DFT results

compound, space group, case, functional, remark, result
YCo2NiB, P4/mmm, -, DFT-PBEsol, -, mean density of states in a window of roughly ±0.2 eV centred on E_F 0.163 states/eV per atom; modulus of rigidity (Hill average) 81.09 GPa; Hill-averaged Young's modulus 211.6 GPa; stiffness matrix element C11 351.8 GPa; stiffness matrix element C12 105.8 GPa; stiffness matrix element C13 88.51 GPa
ZnBeS2, No. 26, -, DFT-PBEsol, -, average volume per atom 16.6 Å3/atom
Ti4ScHf3Sb4, No. 107, -, DFT-PBEsol, -, minimum optical phonon frequency ω_min at the Γ point (imaginary modes negative) 64.51 1/cm
TaAg, P4/mmm, -, DFT-PBEsol, -, basal-plane ρλ 4.872 10⁻¹⁶ Ω m²; out-of-plane (c-axis) ρλ product 11.45 10⁻¹⁶ Ω m²
CdMgSSe, Pmn21, -, DFT-r2SCAN, -, maximum zone-centre vibrational frequency of the computational cell 342.5 1/cm
Li3ClI2, No. 44, -, mTASK, -, calculated bandgap energy 7.65 eV
GaTi3C, No. 63, -, DFT-HSE06, without LO-TO splitting, highest optical phonon frequency at Γ 655 1/cm
Mg4AgRb3Sb4, No. 107, -, HISS, doubtful: it includes the strain energy of another functional's geometry, mixing energy relative to RbMgSb and AgMgSb in the P4/nmm structure 20.51 meV per atom
Y2CBr2, R-3m, +3.6% shear strain between [11-20] and [0001], PET-MAD-S 1.6+D3(BJ) (machine-learned potential), -, elastic strain energy 0.872 meV per atom; shear component of the stress tensor 0.327 GPa
L12 YAl3, -, -, HSE12, -, mean density of states in a window of roughly ±0.2 eV centred on E_F 0.241 states/eV per atom; average electron speed at the Fermi level 9.976 10⁵ m/s
Al2Cd3ZnBa2Si2, No. 5, -, DFT-PBEsol, -, ΔH_f -0.29 eV per atom
Al6P5Sb, No. 156, -, GFN1-xTB (tight binding), -, bulk modulus 71 GPa
PRhF6, No. 148, -, SevenNet-0 (machine-learned potential), -, minimum optical phonon frequency ω_min at the Γ point (imaginary modes negative) 96.60 1/cm
Co2TaSi2, Fmmm, -, PBEsol+DMFT, -, maximum long-time d-shell magnetic moment in the paramagnetic phase 0.097 μ_B; maximum short-time (τ = 0) d-shell moment 1.335 μ_B; quasiparticle mass enhancement 1.216
SnTi2Sr3O9, No. 164, -, SevenNet-l3i5 (machine-learned potential), -, ΔH_f -2.82 eV per atom
PdCoMn4V6, No. 139, -, DFT-r2SCAN, doubtful, ν_H 0.211; longitudinal sound speed in the polycrystalline material 5.262 km/s; v_t (polycrystal) 3.185 km/s; θ_D from the mean sound velocity 439.9 K